Cs2InBiF6 (Fm-3m) | AM05 | CBM effective mass 0.45 m0
ZrSiC2 (P6_3mc), (0001) biaxial strain, ε = -2% | revPBE | CBM effective mass 0.46 m0
SrPbSn2O6 (I-42m) | GGA-PBEsol | CBM effective mass 0.43 m0
Mg3F2Br4 (I4/mmm), (001) biaxial strain, ε = +2.4% | GLLB-SC | CBM effective mass 0.44 m0
KMgSb (P4/nmm), (001) biaxial strain, ε = -4.5% | GGA-PBEsol (remark: doubtful: the result may have an error that comes from the set-up or the analysis) | CBM effective mass 0.21 m0
TaNbSb2O10 (Pm), (100) biaxial strain, ε = +1.5% | GGA-PBEsol | CBM effective mass 0.51 m0
MgCd2ZnSe4 (I-4) | GGA-PBE | CBM effective mass 0.11 m0
Y2GaInN4 (R3m), constrained to the Y2ScInN4 lattice | GGA-PBE | CBM effective mass 0.31 m0